Crystal & Symmetry & Case & Method & Remark & Substitution energy [eV] \\
\hline
Pt2SrB & P3212 & Cl dopant on a B site, 1 in every 9 substituted & PBEsol & - & 0.7 \\
Cd4GeSe6 & Cc & Ga substituting for Cd (site 2 of 4), 1 in 16 & r2SCAN & - & 1.1 \\
PtNi3La2Ge4 & C222 & Al dopant on a Ge site (site 1 of 3), 1 in every 12 substituted & r2SCAN & - & 0.1 \\
Pb3Zr5P & P63/mcm & O dopant on a P site, 1 in every 4 substituted & MS1 & doubtful: it includes the strain energy of another functional's geometry & -1.5 \\
S & P3221 & substitutional Pb dopant, 1 in every 54 substituted & r2SCAN+rVV10 & - & -0.4 \\
Cu3Au-type Ir3Nb & - & Re dopant on a Nb site, 1 in every 8 substituted & r2SCAN+SOC & doubtful: it includes the strain energy of another functional's geometry & 2.5 \\
Zn3Hg5Te8 & P1 & Al dopant on a Zn site (site 2 of 3), 1 in every 6 substituted & PET-MAD-S 1.6 (machine-learned potential) & - & -0.1 \\
Al3In2As4Sb & I-4m2 & S dopant on an As site (site 2 of 2), 1 in every 12 substituted & LDA & doubtful: it includes the strain energy of another functional's geometry & 0.0 \\
FeSi-type RuSi & P213 & V substituting for Ru, 1 in 16 & HSE06 & - & 0.3 \\
A15 AlV3 & - & Ti dopant on an Al site, 1 in every 8 substituted & PBEsol & - & 0.5 \\
Ti3Ba4O10 & Fmm2 & Zr dopant on a Ti site (site 1 of 2), 1 in every 6 substituted & PBEsol & - & -0.7 \\
Al9Fe2Ba & P6/mmm & Pt dopant on a Fe site, 1 in every 4 substituted & LAK & doubtful: it includes the strain energy of another functional's geometry & -3.0 \\